formula, symmetry, case, theory, calculated E_g [eV]
TaTi2NbAl4, I4/mmm, -, HISS, 0.00
CaAl4, I4/mmm, "(100)-oriented surface, 10.7 Å film", HSE06, 0.00